Simulation summary

Crystal; System; Functional; Remark; Result
anatase TiO2 with 3 Zr for Ti in 8 formula units; one quasi-random cell, stress-free, space group P2; DD-PBE0 on r2SCAN+rVV10 geometries; not checked against measurements; calculated electronic band gap 3.86 eV
wurtzite Al0.75Sc0.25N with substitutional Hf (8.33% of cations) and substitutional C (8.33% of anions); 0 GPa, Al32Sc12Hf4C4N44 quasirandom supercell, single configuration; HSE06 on r2SCAN+rVV10 geometries; this method missed its lab check; calculated electronic band gap (counting any defect levels) 3.46 eV
non-polar orthorhombic (Pbcn) HfO2 with La on 6.25% of the cation sites and compensating vacancies on 1.56% of the O sites, with the dopants filling adjacent cation planes in turn, normal to the polar phase's c axis; stress-free, Hf30La2O63 cell; HSE06 on r2SCAN+rVV10 geometries; not checked against measurements; calculated electronic band gap (counting any defect levels) 5.18 eV
anatase-phase TiO2; (001) epi layer, imposed strain = 50% of the fully clamped value on SrVO3, sp. gr. I41/amd; HSE06 on r2SCAN+rVV10 geometries; not checked against measurements; calculated electronic band gap 3.63 eV
rutile TiO2 with 2 In for Ti and 2 Cl for O in 8 formula units; lowest arrangement found, stress-free, space group Imma; HSE06 on r2SCAN+rVV10 geometries; not checked against measurements; calculated electronic band gap 3.61 eV
Ca-doped polar orthorhombic (Pca2_1) ZrO2 with Ca on 3.12% of cation sites, compensating vacancies on 1.56% and uncompensated vacancies on 1.56% of the O sites; zero external stress, single Zr31CaO62 SQS cell, concerted ferroelectric switching by O migration across the cation layers via Pbcm; HSE06 on r2SCAN+rVV10 geometries; -; calculated electronic band gap (at the transition state) 1.89 eV
aluminum-doped Hf0.5Zr0.5O2 in the polar Pca2_1 phase, Al on 6.25% of cation sites with compensating V_O on 1.56% of O sites; lattice-matched to the polar phase's (111) plane under +3% biaxial strain, own minimum-energy orientation, cation disorder from a single Hf15Zr15Al2O63 SQS; DFT (r2SCAN); "not checked against measurements; the best-oriented polar phase is strongly distorted"; calculated electronic band gap (counting any defect levels) 4.07 eV
polar orthorhombic (Pca21) HfO2 with Sc on 12.5% of the cation sites and Ta on 12.5% of the cation sites; stress-free, one quasi-random Hf24Sc4Ta4O64 cell; HSE06 on r2SCAN+rVV10 geometries; not checked against measurements; calculated electronic band gap (counting any defect levels) 5.23 eV
HfO2, tetragonal, S.G. P42/nmc, 6.25% of cation sites occupied by Ti; lattice-matched to the polar phase's (111) plane under +2% biaxial strain, own minimum-energy orientation, cation disorder from a single Hf30Ti2O64 SQS; HSE06 on r2SCAN+rVV10 geometries; "not checked against measurements; the tetragonal cell is distorted, and is tetragonal only on average"; calculated electronic band gap (counting any defect levels) 4.98 eV
wurtzite AlN doped with 8.33% La on the cation sites; (0001) film, biaxial strain ε = +3%, one quasi-random cation arrangement in an Al44La4N48 cell; HSE06 on r2SCAN+rVV10 geometries; this method missed its lab check; calculated electronic band gap (counting any defect levels) 4.10 eV
tetragonal (P42/nmc) Hf0.5Zr0.5O2 with Sc on 12.5% of the cation sites and compensating vacancies on 3.12% of the O sites; clamped to the polar phase's (001) plane at -2% biaxial strain, in its own lowest orientation, one quasi-random Hf14Zr14Sc4O62 cell; HSE06 on r2SCAN+rVV10 geometries; not checked against measurements; calculated electronic band gap (counting any defect levels) 5.70 eV
antipolar orthorhombic (Pbca) HfO2 with La on 3.12% of the cation sites and F on 1.56% of the anion sites; stress-free, one quasi-random Hf31LaO63F cell; HSE06 on r2SCAN+rVV10 geometries; not checked against measurements; calculated electronic band gap (counting any defect levels) 5.89 eV